Computed values

Q: What does r²SCAN give for decohesion at a (100) layer of aluminum atoms substituting for copper in cubic Cu (Fm-3m) (3.92 Al per nm² or 1 per 4 primitive cells of the plane, neutral cell, cut between atomic planes 1.79 Å apart, with Al in the crystal before cleaving)?
A: The Bader charge on Al is 1.65 e and the minimum Al-Cu distance is 2.527 Å.